According to PBEsol, orthorhombic intermetallic ScHfIr2 (Cmmm) has a volume of 16.7 Å3/atom.